Formula & Space group & Theory & Lowest ω$_{opt}$(Γ) (< 0 if imaginary) [cm-1] \\
\hline
hexagonal Ti$_4$AlC$_2$Se & P$\bar{6}$m2 & PET-MAD-S 1.6 (machine-learned potential) & 121.8 \\